Relaxed structures from a DFT study of C on Ga's site at the As core of the perfect 60° dislocation in GaAs (F-43m)

They can include metastable forms and reference structures, such as a clean host or a free molecule. Learned potentials proposed many of the starting structures, and made any amorphous part.

The defect in the dipole's cell (As288CGa287, charge +1), relaxed in r2SCAN:
576
Lattice="18.9511 -19.7375 -0.8986 22.6495 19.7375 0.508 0 0 16.0337" pbc="T T T"
As 24.822 -0.435 -0.234
As 23.011 -3.711 0.013
Ga 25.319 -2.871 0.01
Ga 23.18 -6.173 0.142
Ga 18.257 -2.873 0.089
As 20.639 -16.855 0.214
Ga 23.014 -16.018 0.21
As 23.182 -13.553 0.237
Ga 25.544 -12.759 0.248
As 25.602 -10.27 0.227
Ga 20.926 -9.454 0.227
As 20.873 -6.994 0.168
As 27.956 -6.92 0.2
As 30.336 -3.438 0.185
Ga 16.12 -16.042 0.273
As 16.273 -13.587 0.332
Ga 18.575 -12.743 0.268
As 18.621 -10.285 0.272
Ga 27.95 -9.439 0.262
Ga 16.242 -6.186 0.317
Ga 30.301 -5.995 0.266
Ga 14.07 -9.518 0.392
As 14.016 -7.099 0.396
As 15.945 -3.709 0.416
Ga 11.784 -2.953 0.423
As 11.18 -0.593 0.382
As 11.782 -10.295 0.519
Ga 32.881 -2.743 0.493
Ga 9.506 -6.351 0.637
As 7.191 -7.032 0.737
As 40.432 -0.439 0.668
As 33.503 -0.32 0.738
Ga 35.916 0.44 0.696
As 9.61 -3.966 0.815
As 36.458 2.865 0.842
Ga 5.186 -2.859 0.89
Ga 32.134 3.969 1.011
Ga 34.44 7.036 0.967
As 5.693 -0.435 1.092
Ga 8.094 0.34 1.117
Ga 1.201 0.445 1.054
As 8.785 2.743 1.134
As 29.898 3.112 1.146
As 32.127 6.358 1.064
Ga 11.315 3.402 1.21
As 11.303 5.971 1.221
Ga 27.565 7.082 1.243
Ga 29.829 10.293 1.173
Ga 13.637 6.899 1.309
As 13.652 9.426 1.262
As 27.535 9.504 1.263
Ga 15.998 10.256 1.341
As 16.065 12.747 1.35
Ga 25.336 13.584 1.346
As 16.168 2.68 1.433
Ga 25.444 3.744 1.409
As 18.369 6.084 1.395
As 25.316 6.19 1.352
Ga 20.682 6.943 1.397
As 20.657 9.413 1.373
Ga 22.965 10.264 1.352
As 23.03 12.725 1.383
Ga 18.427 13.547 1.396
As 25.518 16.039 1.428
As 23.208 2.858 1.497
Ga 18.484 3.597 1.469
As 18.629 16.013 1.459
Ga 21.006 16.859 1.469
As 14.55 -1.108 1.6
As 21.365 -0.445 1.745
Ga 16.619 0.199 1.71
Ga 23.621 0.421 1.726
As 28.274 -0.359 1.769
As 19.531 -3.727 2.034
Ga 21.805 -2.88 1.988
As 26.599 -3.657 2.06
Ga 28.948 -2.773 2.118
Ga 30.268 0.904 2.065
Ga 19.531 -16.021 2.228
Ga 22.032 -12.732 2.243
As 22.089 -10.267 2.232
Ga 24.42 -9.452 2.222
As 24.387 -6.976 2.161
Ga 19.707 -6.181 2.168
Ga 26.715 -6.137 2.181
C 14.958 -3.056 2.168
As 17.198 -16.886 2.264
As 19.703 -13.561 2.268
As 29.115 -10.329 2.278
Ga 17.487 -9.49 2.291
As 17.438 -7.046 2.254
As 31.476 -6.896 2.3
As 13.06 -3.79 2.348
Ga 15.179 -12.745 2.353
As 15.2 -10.311 2.385
Ga 12.942 -6.253 2.415
Ga 33.856 -6.131 2.449
Ga 10.667 -9.495 2.548
As 34.019 -3.644 2.504
As 10.664 -7.082 2.609
Ga 36.459 -2.869 2.571
As 36.974 -0.437 2.689
Ga 39.356 0.416 2.682
Ga 6.086 -6.205 2.762
Ga 8.488 -3.092 2.81
Ga 32.57 0.727 2.786
As 6.187 -3.774 2.865
Ga 35.459 3.783 2.866
As 35.535 6.206 2.949
As 33.167 3.084 2.983
As 9.067 -0.729 3.118
As 2.268 -0.412 3.056
Ga 4.639 0.445 3.095
As 5.191 2.87 3.111
Ga 7.633 3.626 3.139
Ga 31.005 7.131 3.092
As 12.683 2.582 3.209
Ga 28.762 3.913 3.166
As 7.751 6.114 3.155
As 28.724 6.323 3.229
Ga 10.136 6.875 3.208
As 30.988 9.539 3.152
Ga 12.485 10.308 3.246
Ga 13.227 0.053 3.35
As 14.867 6.082 3.33
As 24.115 9.453 3.347
Ga 26.397 10.307 3.28
As 26.436 12.743 3.333
As 26.598 2.918 3.419
Ga 14.962 3.588 3.382
As 21.875 6.151 3.406
Ga 17.193 6.938 3.382
Ga 24.156 7.003 3.357
As 17.175 9.421 3.352
Ga 19.505 10.249 3.375
As 19.575 12.717 3.396
Ga 21.905 13.557 3.396
Ga 24.444 16.889 3.448
As 19.75 2.842 3.503
Ga 22.026 3.697 3.48
As 22.108 16.017 3.464
As 17.923 -0.448 3.744
Ga 20.178 0.408 3.714
Ga 27.046 0.5 3.72
As 24.825 -0.431 3.774
As 15.972 -3.707 3.885
Ga 18.275 -2.874 3.95
As 23.01 -3.709 4.022
Ga 25.318 -2.867 4.022
Ga 23.181 -6.171 4.149
As 20.638 -16.855 4.226
Ga 23.014 -16.019 4.22
As 23.182 -13.554 4.246
As 25.602 -10.272 4.235
Ga 20.926 -9.454 4.236
As 20.874 -6.993 4.181
As 27.956 -6.923 4.207
Ga 16.239 -6.185 4.194
As 30.335 -3.439 4.194
Ga 16.12 -16.043 4.283
As 16.273 -13.588 4.344
Ga 25.546 -12.762 4.253
Ga 18.575 -12.746 4.285
As 18.624 -10.29 4.292
Ga 27.952 -9.444 4.264
Ga 30.3 -5.996 4.273
Ga 14.07 -9.503 4.404
As 14.012 -7.079 4.417
Ga 11.748 -3.007 4.403
As 11.179 -0.65 4.389
As 11.784 -10.291 4.531
Ga 32.881 -2.743 4.502
Ga 9.494 -6.367 4.637
As 7.18 -7.042 4.738
As 9.555 -3.986 4.736
As 40.43 -0.439 4.679
As 33.503 -0.321 4.746
Ga 35.915 0.44 4.705
Ga 5.19 -2.854 4.893
As 36.457 2.864 4.851
Ga 32.134 3.97 5.018
Ga 34.44 7.039 4.975
As 5.719 -0.435 5.091
Ga 8.138 0.335 5.091
Ga 1.198 0.445 5.068
As 8.818 2.74 5.135
As 32.128 6.359 5.073
As 29.898 3.112 5.153
Ga 11.371 3.389 5.191
As 11.318 5.962 5.216
Ga 27.562 7.079 5.249
Ga 29.823 10.286 5.176
Ga 13.646 6.901 5.309
As 13.656 9.428 5.268
As 27.53 9.5 5.267
Ga 16.001 10.258 5.346
As 16.249 2.826 5.444
Ga 25.44 3.743 5.415
As 18.402 6.144 5.404
As 25.313 6.188 5.358
Ga 20.708 6.978 5.406
As 20.671 9.439 5.381
Ga 22.977 10.279 5.359
As 16.067 12.749 5.357
As 23.037 12.736 5.391
Ga 18.429 13.548 5.404
Ga 25.341 13.591 5.353
As 25.522 16.043 5.435
As 14.456 -0.541 5.547
As 23.203 2.857 5.502
Ga 18.552 3.68 5.485
As 18.63 16.014 5.469
Ga 21.007 16.859 5.48
Ga 16.686 0.388 5.687
Ga 23.625 0.42 5.737
As 21.369 -0.44 5.757
As 28.272 -0.358 5.779
As 19.451 -3.719 6.001
Ga 14.917 -2.916 6.028
Ga 21.749 -2.884 5.971
As 26.597 -3.655 6.068
Ga 28.946 -2.772 6.127
Ga 30.267 0.904 6.074
Ga 19.529 -16.021 6.239
As 22.087 -10.264 6.243
Ga 24.417 -9.449 6.229
As 17.399 -6.978 6.222
As 24.383 -6.973 6.17
Ga 19.686 -6.167 6.167
Ga 26.712 -6.134 6.185
As 17.197 -16.887 6.274
As 19.704 -13.561 6.282
Ga 22.032 -12.729 6.251
As 29.117 -10.327 6.281
Ga 17.47 -9.439 6.282
As 31.477 -6.892 6.307
Ga 15.179 -12.735 6.362
As 15.198 -10.299 6.396
Ga 12.873 -6.276 6.436
As 12.764 -3.863 6.42
Ga 33.857 -6.129 6.457
As 34.019 -3.643 6.513
Ga 10.638 -9.523 6.559
As 10.617 -7.123 6.621
Ga 36.461 -2.868 6.581
As 36.973 -0.436 6.699
Ga 39.356 0.416 6.694
Ga 6.091 -6.2 6.767
Ga 8.517 -3.089 6.792
Ga 32.57 0.729 6.794
As 6.207 -3.769 6.86
Ga 35.459 3.787 6.875
As 33.168 3.086 6.991
As 35.537 6.211 6.958
As 9.069 -0.717 7.126
As 2.283 -0.41 7.064
Ga 4.661 0.444 7.095
As 5.202 2.871 7.116
Ga 7.649 3.625 7.136
Ga 30.993 7.116 7.101
Ga 28.756 3.905 7.175
As 7.755 6.114 7.159
As 28.714 6.312 7.237
Ga 10.14 6.875 7.202
As 30.965 9.518 7.161
Ga 12.487 10.312 7.25
As 12.669 2.708 7.266
As 14.877 6.119 7.344
Ga 26.402 10.311 7.288
As 26.442 12.748 7.339
Ga 13.14 0.249 7.405
As 26.592 2.913 7.427
Ga 14.992 3.635 7.403
As 21.884 6.161 7.415
Ga 17.207 6.964 7.394
Ga 24.164 7.009 7.367
As 17.183 9.44 7.362
As 24.12 9.459 7.355
Ga 19.513 10.261 7.385
As 19.581 12.727 7.406
Ga 21.912 13.563 7.405
As 19.767 2.86 7.517
Ga 22.041 3.706 7.493
As 22.115 16.022 7.474
Ga 24.452 16.892 7.457
As 17.916 -0.441 7.73
Ga 20.171 0.419 7.718
Ga 27.041 0.496 7.731
As 24.819 -0.432 7.787
As 22.98 -3.705 8.016
Ga 18.333 -2.876 8.019
Ga 25.297 -2.871 8.021
As 16.098 -3.747 8.081
As 20.64 -16.854 8.234
Ga 23.016 -16.019 8.223
As 25.6 -10.269 8.241
Ga 20.917 -9.444 8.241
As 20.859 -6.982 8.183
As 27.952 -6.915 8.211
Ga 16.267 -6.184 8.249
Ga 23.168 -6.166 8.155
As 30.332 -3.438 8.203
Ga 16.12 -16.038 8.291
As 23.182 -13.552 8.253
Ga 25.544 -12.759 8.257
Ga 18.57 -12.725 8.287
As 18.609 -10.262 8.288
Ga 27.947 -9.431 8.262
Ga 30.299 -5.995 8.28
As 16.273 -13.582 8.351
Ga 14.066 -9.483 8.414
As 14.017 -7.058 8.421
Ga 11.662 -3.009 8.439
As 11.161 -0.636 8.417
As 11.784 -10.289 8.538
Ga 32.88 -2.742 8.511
Ga 9.481 -6.361 8.653
As 40.438 -0.438 8.688
Ga 35.915 0.441 8.714
As 7.171 -7.043 8.751
As 9.492 -3.974 8.779
As 33.502 -0.319 8.754
Ga 5.208 -2.852 8.895
As 36.458 2.866 8.859
Ga 32.133 3.969 9.027
Ga 34.441 7.041 8.984
As 5.729 -0.433 9.104
Ga 8.15 0.347 9.109
Ga 1.209 0.444 9.076
As 8.821 2.758 9.147
As 32.128 6.359 9.081
As 29.897 3.11 9.162
Ga 11.353 3.467 9.227
As 11.311 6.013 9.236
Ga 29.817 10.285 9.188
Ga 13.65 6.929 9.32
Ga 27.561 7.078 9.259
As 13.659 9.447 9.278
As 27.526 9.499 9.278
Ga 25.444 3.743 9.427
As 18.408 6.156 9.413
As 25.313 6.189 9.369
Ga 20.715 6.984 9.414
As 20.676 9.445 9.39
Ga 16.007 10.27 9.357
Ga 22.982 10.283 9.368
As 23.042 12.74 9.4
As 16.07 12.758 9.367
Ga 18.434 13.554 9.414
Ga 25.348 13.593 9.361
As 25.536 16.045 9.441
As 14.486 -0.549 9.489
As 16.256 2.84 9.456
As 23.208 2.861 9.515
Ga 18.558 3.693 9.494
As 18.636 16.018 9.479
Ga 21.015 16.861 9.491
Ga 16.701 0.399 9.679
Ga 23.616 0.423 9.749
As 21.358 -0.438 9.768
As 28.271 -0.359 9.788
Ga 21.782 -2.879 10.007
As 19.504 -3.709 10.056
As 26.581 -3.657 10.075
Ga 14.949 -2.919 10.115
Ga 28.936 -2.775 10.133
Ga 30.267 0.902 10.082
Ga 19.529 -16.01 10.244
As 22.082 -10.258 10.249
Ga 24.414 -9.446 10.236
As 24.375 -6.97 10.176
Ga 19.691 -6.163 10.186
Ga 26.707 -6.136 10.195
As 17.199 -16.884 10.28
As 19.699 -13.546 10.286
Ga 22.03 -12.724 10.258
As 29.109 -10.291 10.285
Ga 17.475 -9.442 10.307
As 17.409 -6.991 10.267
As 31.478 -6.886 10.317
Ga 15.178 -12.731 10.368
As 15.198 -10.296 10.4
Ga 12.874 -6.265 10.441
As 12.767 -3.846 10.42
Ga 33.859 -6.126 10.467
As 34.021 -3.64 10.521
Ga 10.639 -9.521 10.565
As 10.619 -7.119 10.627
Ga 36.461 -2.866 10.588
As 36.974 -0.434 10.706
Ga 39.357 0.418 10.699
Ga 6.093 -6.193 10.781
Ga 8.502 -3.061 10.833
Ga 32.57 0.729 10.803
As 6.197 -3.755 10.885
Ga 35.459 3.787 10.883
As 33.168 3.085 10.999
As 35.537 6.21 10.966
As 2.289 -0.411 11.074
Ga 4.667 0.441 11.107
As 5.196 2.871 11.123
Ga 7.633 3.631 11.141
Ga 30.994 7.116 11.109
As 9.083 -0.676 11.174
Ga 28.757 3.904 11.185
As 7.749 6.123 11.165
As 28.715 6.312 11.246
Ga 10.117 6.933 11.198
As 30.966 9.519 11.169
Ga 13.246 0.293 11.346
As 12.66 2.743 11.272
Ga 12.489 10.321 11.261
Ga 26.401 10.313 11.299
As 26.593 2.912 11.438
Ga 14.985 3.658 11.402
As 14.88 6.137 11.351
As 21.883 6.16 11.425
Ga 17.212 6.971 11.404
Ga 24.162 7.009 11.377
As 17.185 9.446 11.372
As 24.12 9.46 11.366
Ga 19.516 10.264 11.395
As 19.584 12.729 11.416
As 26.443 12.752 11.351
Ga 21.916 13.565 11.415
As 19.763 2.86 11.526
Ga 22.039 3.705 11.504
As 22.126 16.022 11.484
Ga 24.468 16.89 11.468
Ga 20.15 0.415 11.73
Ga 27.041 0.495 11.74
As 17.886 -0.441 11.751
As 24.819 -0.434 11.793
Ga 18.33 -2.874 12.049
Ga 25.299 -2.873 12.043
As 22.982 -3.706 12.054
As 20.64 -16.853 12.237
Ga 23.015 -16.017 12.231
As 25.6 -10.268 12.249
As 20.86 -6.982 12.2
As 27.953 -6.917 12.223
Ga 23.17 -6.167 12.169
As 16.09 -3.722 12.208
As 30.333 -3.438 12.208
Ga 16.121 -16.039 12.297
As 23.182 -13.551 12.259
Ga 25.545 -12.757 12.266
Ga 18.569 -12.722 12.302
As 18.608 -10.258 12.314
Ga 20.918 -9.444 12.255
Ga 27.947 -9.435 12.283
Ga 16.264 -6.166 12.282
Ga 30.299 -5.994 12.291
As 16.274 -13.583 12.356
Ga 14.068 -9.484 12.417
As 14.019 -7.06 12.423
As 11.287 -0.632 12.363
As 11.785 -10.289 12.544
Ga 11.681 -3.043 12.459
Ga 32.88 -2.742 12.518
Ga 9.489 -6.358 12.658
As 40.434 -0.438 12.693
Ga 35.915 0.442 12.722
As 7.177 -7.04 12.76
As 9.496 -3.968 12.799
As 33.502 -0.319 12.763
Ga 5.221 -2.851 12.93
As 36.458 2.866 12.867
Ga 32.135 3.97 13.036
Ga 34.442 7.041 12.992
As 5.741 -0.427 13.119
Ga 1.203 0.445 13.078
As 32.129 6.36 13.09
Ga 8.16 0.356 13.16
As 8.803 2.777 13.154
As 29.899 3.111 13.171
Ga 11.297 3.577 13.186
As 11.287 6.08 13.217
Ga 29.819 10.286 13.195
Ga 13.649 6.926 13.333
Ga 27.56 7.078 13.268
As 13.658 9.446 13.29
As 27.527 9.5 13.287
Ga 25.439 3.74 13.436
As 18.401 6.149 13.425
As 25.311 6.187 13.378
Ga 20.71 6.98 13.425
As 20.673 9.441 13.4
Ga 16.005 10.266 13.369
Ga 22.98 10.281 13.379
As 23.042 12.739 13.41
As 16.07 12.755 13.377
Ga 18.432 13.551 13.423
Ga 25.348 13.593 13.374
As 14.44 -0.528 13.539
As 16.245 2.845 13.454
As 23.203 2.855 13.525
Ga 18.556 3.687 13.505
As 18.634 16.016 13.485
As 25.544 16.046 13.462
Ga 21.012 16.86 13.494
Ga 16.67 0.417 13.706
As 21.358 -0.446 13.77
As 28.274 -0.359 13.795
Ga 23.616 0.416 13.754
Ga 21.75 -2.885 14.039
As 19.45 -3.714 14.109
As 26.599 -3.657 14.083
Ga 28.947 -2.773 14.142
Ga 30.269 0.903 14.09
Ga 24.419 -9.45 14.246
As 24.384 -6.975 14.184
Ga 19.688 -6.163 14.202
Ga 26.713 -6.136 14.206
Ga 14.906 -2.879 14.235
As 17.198 -16.886 14.288
Ga 19.531 -16.019 14.25
As 19.705 -13.56 14.29
Ga 22.033 -12.729 14.266
As 22.088 -10.264 14.255
As 29.113 -10.314 14.308
Ga 17.466 -9.427 14.331
As 17.395 -6.961 14.307
As 31.476 -6.89 14.326
Ga 15.181 -12.738 14.375
As 15.199 -10.302 14.404
Ga 12.882 -6.294 14.45
As 12.765 -3.878 14.434
Ga 33.857 -6.128 14.476
As 34.019 -3.642 14.529
Ga 10.64 -9.524 14.571
As 10.621 -7.122 14.634
Ga 36.46 -2.868 14.595
As 36.974 -0.436 14.714
Ga 12.496 0.337 14.671
Ga 39.356 0.417 14.706
Ga 6.09 -6.206 14.792
Ga 32.571 0.729 14.812
As 6.217 -3.777 14.913
Ga 8.532 -3.111 14.888
Ga 35.46 3.787 14.892
As 33.169 3.086 15.008
As 35.538 6.21 14.974
As 2.278 -0.411 15.077
Ga 4.652 0.446 15.11
As 5.193 2.874 15.133
Ga 30.995 7.117 15.117
As 9.041 -0.732 15.199
As 12.541 2.766 15.17
Ga 7.632 3.639 15.158
Ga 28.758 3.906 15.192
As 7.748 6.124 15.18
Ga 10.127 6.896 15.243
As 30.967 9.52 15.177
As 28.716 6.314 15.254
Ga 12.486 10.315 15.275
Ga 26.399 10.307 15.31
As 26.595 2.913 15.445
Ga 14.941 3.564 15.408
As 14.849 6.071 15.364
As 21.876 6.149 15.434
Ga 17.182 6.931 15.416
Ga 24.157 7.002 15.387
As 17.171 9.417 15.382
As 24.116 9.452 15.375
Ga 19.502 10.246 15.405
As 19.575 12.716 15.424
As 26.44 12.744 15.362
Ga 21.906 13.557 15.423
As 19.752 2.837 15.534
Ga 22.028 3.694 15.514
As 22.112 16.017 15.49
Ga 24.449 16.89 15.472
Ga 20.155 0.395 15.731
Ga 27.043 0.497 15.747
As 17.889 -0.454 15.753
